First-principles data

We ran HISS on a (001) thin film of Ni₃P (~10 Å thick, outermost Ni replaced by Co) and found that its total magnetic moment per atom is 0.33 μB/atom.
When Pt_Zr (q = 0) in tetragonal AlPt₆Zr (space group P4/mmm, no. 123) (32 atoms/cell) is calculated with r2SCAN, the mean outward relaxation of the nearest neighbours around the defect is 0.004 Å and the displacement d_max of the most displaced host atom is 0.005 Å.